Calculated properties

(10-10) hexagonal PdNiGe surface (#189), 10.8 Å slab / MACE-MPA-0 (machine-learned potential) / E_surf 1.36 J m⁻²
(110) cubic Y₂RuNi surface (#225), 9.5 Å slab / HSEsol / theoretical band gap 0.00 eV
V2Sn3S10 (C2/m), sheet, 1 layer / rVV10 / magnetic moment 0.13 μB/atom
LiNbO3-type MgTiO₃, point defect W(Mg), on 1 of 8 sublattice sites / PBEsol / total spin moment per cell 2 μB
PdSe₂, (11-20)-oriented film, approximately 8 Å thick, with Pt on the outermost Pd sites / SOGGA / D(E) averaged from about 0.2 eV below to about 0.2 eV above EF 0.663 states/eV per atom
K3BP2 (C2/c), (110) surface, 12.3 Å film / HSE06 / theoretical minimum direct band gap 2.081 eV
Zr2ZnIn, (100) film, about 11 Å thick ({110} on the underlying tetragonal axes), with Sn for the outermost In / PBEsol / WF 3.89 eV
rhombohedral Y₂Sc₂GaN₅ (#166), point defect V(Y)⁰, 30-atom cell, chemical potentials of the pure elements / r²SCAN+rVV10 / defect formation energy 9.27 eV
CoPdZnO4 (Imma) / SOGGA / D(E) averaged from about 0.4 eV below to about 0.4 eV above EF 0.401 states/eV per atom
trigonal Sr₃ZnTa₂O₉ (#164) / HSE06 / formation enthalpy -2.94 eV atom⁻¹
(100) orthorhombic ScTaO₄ surface (#31), 5.9 Å slab / HSE06 / ⟨dNN⟩ 1.869 Å / slab thickness d between the centres of the outermost atoms 5.029 Å / shortest nearest-neighbor distance 1.827 Å
(11-20) trigonal Sr₂Ca₄La surface (#156), 9.7 Å slab / PBEsol / WF 2.71 eV
Sc4Te4Se (C2/m), (110) surface, 11.3 Å film / r²SCAN / D(E) averaged from about 0.2 eV below to about 0.2 eV above EF 0.545 states/eV per atom
(100) tetragonal Cd₄FeOSe₄ surface (#82), 18.1 Å slab / PBEsol / E_surf 0.60 J m⁻²
beta-cristobalite SiO2 (I-42d), Be substituting for Si, 1 in 16 / HSE06 / substitutional energy 7.18 eV
Fe2Co (I4/mmm), (110) surface, 4.0 Å film / SevenNet-l3i5 (machine-learned potential) / E_surf 1.71 J m⁻²